Calculations on atomic F adsorbed on Si0.5Ge0.5(100), with OH on each dimer's Si and H on its Ge, on alternate sides of the row (coverage of 0.82 nm⁻²) with r2SCAN+rVV10 (remark: one random arrangement of the alloy; a bond of the surface opens) yield a net Bader charge on the adsorbate of -0.89 e, a vacuum level shift on adsorption of 0.35 eV and a magnitude of the adsorbate's Hirshfeld spin moment of 0.00 μB.
With r2SCAN-D4//ωB97X-D3(BJ), we obtain for the H-loss channel forming Mn(CO)₅⁻ in DEA to gaseous MnH(CO)₅ (remark: not checked against measurements; the double hybrid and the other functionals disagree) a thermochemical threshold energy at 0 K of -0.02 eV.
With scalar-relativistic r2SCAN, we obtain for an isolated pair of neutral Zn and Hg atoms (lowest electronic state found) a highest occupied orbital energy (0.35 Å apart) of -3.60 eV, a highest occupied orbital energy (0.4 Å apart) of -3.97 eV, a highest occupied orbital energy (0.45 Å apart) of -4.48 eV, a highest occupied orbital energy (0.5 Å apart) of -4.11 eV, a highest occupied orbital energy (0.6 Å apart) of -4.18 eV and a highest occupied orbital energy (0.7 Å apart) of -4.74 eV.
With RPBE + Boltzmann transport, we obtain for ScNi₂Si₂ (space group I4/mmm, #139) (remark: the same calculation in r2SCAN missed its lab check) a phonon-limited resistivity at 373 K (along a) of 28.1 μΩ cm, a phonon-limited resistivity at 373 K (along c) of 14.6 μΩ cm and a phonon-limited resistivity at 373 K (averaged over directions) of 21.5 μΩ cm.
With PBEsol ΔSCF on r2SCAN+rVV10 geometries, we obtain for a Cl atom (in Cl3Hf; bonded to Hf; accepting an H bond from O; one of 3 alike) of the adsorbed product of the step O-H* + HfCl4 → O-HfCl3* + HCl on hydroxylated MgO(111), with 13.1 bridging OH per nm² (coverage 1.09 per nm²) (remark: its lab check passed, but had no case like this; the product may have lower forms) a core-level Cl 2p3/2 binding energy (from the vacuum level of the adsorbate-free surface, calibrated to one measured line) of 201.38 eV.
With harmonic transition-state theory on rev-vdW-DF2, we obtain for HCN(a) → CH(a) + N(a) on NiAl(110)-Al/Ni (remark: this method missed its lab check on barriers) a log10 of the forward rate constant in s⁻¹ (200 °C) of -0.7, a log10 of the forward rate constant in s⁻¹ (300 °C) of 1.7, a log10 of the forward rate constant in s⁻¹ (400 °C) of 3.3, a log10 of the backward rate constant in s⁻¹ (300 °C, per site at unit coverages) of 0.4 and a log10 of the reaction probability per collision from the gas (300 °C) of -4.8.
With harmonic transition-state theory on optB88-vdW//rev-vdW-DF2, we obtain for loss of one I atom from adsorbed AlI₄ to the surface, forming AlI₃* and I*, on Al-terminated Al₃Ta(110) (remark: the same calculation in rev-vdW-DF2 missed its lab check on barriers; a bond is so stretched that an adsorbate may be little more than its pieces) a log10 of the forward rate constant in s⁻¹ (200 °C) of 11.9, a log10 of the forward rate constant in s⁻¹ (300 °C) of 12.0 and a log10 of the forward rate constant in s⁻¹ (400 °C) of 12.0.
With RPBE//rev-vdW-DF2, we obtain for an adlayer of Cp on Ni-terminated δ-Ni2Si(100) (axes b < a < c) (A = 1.57 nm²) (remark: not checked against measurements) a mean formation energy per adsorbate (0.6 per nm², against CH4(g) and H2(g)) of 6.12 eV, a mean formation energy per adsorbate (1.3 per nm², against CH4(g) and H2(g)) of 6.12 eV, a mean formation energy per adsorbate (1.9 per nm², against CH4(g) and H2(g)) of 6.14 eV, a mean formation energy per adsorbate (2.5 per nm², against CH4(g) and H2(g)) of 6.48 eV, a mean formation energy per adsorbate (3.2 per nm², against CH4(g) and H2(g)) of 6.75 eV and a mean formation energy per adsorbate (3.8 per nm², against CH4(g) and H2(g)) of 7.05 eV.